Within DFT (r2SCAN), YSc5Ag4 (P4/mmm) is found to have a nearest neighbours (Sc–Ag) of 2.96 Å and a nearest neighbours (Y–Sc) of 3.41 Å.
Within DFT (r2SCAN), MgZrZn3 (Cmcm) is found to have a nearest neighbours (Zn–Zn) of 2.46 Å, a nearest neighbours (Mg–Zn) of 2.82 Å and a nearest neighbours (Zr–Zn) of 2.90 Å.
monoclinic Na5Mg2Tl4 (P2/m, No. 10) was studied in DFT (r2SCAN), where its nearest neighbours (Mg–Mg) equals 3.01 Å, its nearest neighbours (Mg–Tl) equals 3.03 Å, its nearest neighbours (Na–Tl) equals 3.25 Å and its nearest neighbours (Na–Mg) equals 3.26 Å.
Within r2SCAN+rVV10, tetragonal YAgPo2 (P-421m, No. 113) is found to have a nearest neighbours (Ag–Po) of 2.97 Å and a nearest neighbours (Y–Po) of 3.08 Å.
tetragonal Sr2Mg4AlSn3 (P-4m2, No. 115) was studied in DFT (r2SCAN), where its nearest neighbours (Mg–Sn) equals 2.78 Å, its nearest neighbours (Mg–Al) equals 2.87 Å and its nearest neighbours (Sr–Mg) equals 3.59 Å.
tetragonal YBi2Cu2O4Te2 (I4/mmm, No. 139) was studied in r2SCAN+rVV10, where its nearest neighbours (Bi–O) equals 2.23 Å, its nearest neighbours (Y–O) equals 2.38 Å and its nearest neighbours (Cu–Te) equals 2.59 Å.
Within r2SCAN+rVV10, ScI2Br (Immm) is found to have a nearest neighbours (Sc–Br) of 2.64 Å and a nearest neighbours (Sc–I) of 2.88 Å.
Cs3BiO3 (P213) was studied in r2SCAN+rVV10, where its nearest neighbours (Bi–O) equals 2.06 Å and its nearest neighbours (Cs–O) equals 2.85 Å.
orthorhombic La3Mg4Ga4 (Immm, No. 71) was studied in DFT (r2SCAN), where its nearest neighbours (Ga–Ga) equals 2.68 Å, its nearest neighbours (Mg–Ga) equals 2.80 Å and its nearest neighbours (La–Ga) equals 3.27 Å.
Within DFT (r2SCAN), rhombohedral Eu6OsO12 (R-3, No. 148) is found to have a nearest neighbours (Os–O) of 1.93 Å and a nearest neighbours (Eu–O) of 2.22 Å.
rhombohedral W7Co6 (R-3m, No. 166) was studied in DFT (r2SCAN), where its nearest neighbours (Co–Co) equals 2.34 Å, its nearest neighbours (W–Co) equals 2.46 Å and its nearest neighbours (W–W) equals 2.54 Å.
Within DFT (r2SCAN), trigonal Ta3Fe8In (P3m1, No. 156) is found to have a nearest neighbours (Fe–Fe) of 2.40 Å, a nearest neighbours (Ta–Fe) of 2.79 Å and a nearest neighbours (Fe–In) of 2.86 Å.
monoclinic Sc5CSe5 (C2/m, No. 12) was studied in DFT (r2SCAN), where its nearest neighbours (Sc–C) equals 2.33 Å and its nearest neighbours (Sc–Se) equals 2.62 Å.
Within DFT (r2SCAN), trigonal SrCaAu2As2 (P-3m1, No. 164) is found to have a nearest neighbours (Au–As) of 2.57 Å, a nearest neighbours (Ca–Au) of 3.20 Å and a nearest neighbours (Sr–As) of 3.33 Å.
Within r2SCAN+rVV10, tetragonal Fr3CuCl5 (I4/mcm, No. 140) is found to have a nearest neighbours (Cu–Cl) of 2.23 Å and a nearest neighbours (Fr–Cl) of 3.43 Å.
tetragonal TiTa3Mo2 (P4/mmm, No. 123) was studied in DFT (r2SCAN), where its nearest neighbours (Ta–Mo) equals 2.74 Å and its nearest neighbours (Ti–Ta) equals 2.87 Å.